Crystal, Case, Method, Remark, Shortest bond from adsorbate C to surface W [Å], Shortest bond from adsorbate H to surface W [Å], Shortest bond from adsorbate Al to surface O [Å], Maximum change in Al–C bond length upon adsorption [Å], Maximum change in C–H bond length upon adsorption [Å]
"AlMe3 adsorbed on W(110), with half a layer of O in threefold hollows (2×1)", molecularly adsorbed at 0.88 per nm², r²SCAN+rVV10, "at best metastable, as a reacted form is lower in r2SCAN+rVV10", 2.30, 2.22, 1.85, 0.250, 0.026